Simulation summary

When monoclinic AgZnGaTe3 [No. 8] is calculated with HSE06, the lattice thermal conductivity in its best direction at 300 K by the Boltzmann equation in HSE06 is 3.69 W/(m K).
When 2H-AlN is calculated with HSE06, the lattice thermal conductivity in its best direction at 300 K by the Boltzmann equation in HSE06 is 351.21 W/(m K).